Simulation summary

formula  space group  case  functional  theoretical band gap [eV]  expt.
La2S2Te  Immm  -  DFT (r2SCAN)  2.3  -
GaInO4Zn  R3m  under uniaxial strain of +1.5% in the [1-100] direction, other dimensions fixed  DFT (r2SCAN)  1.7  unstrained GaInO4Zn (phase not stated): band gap 3.4 eV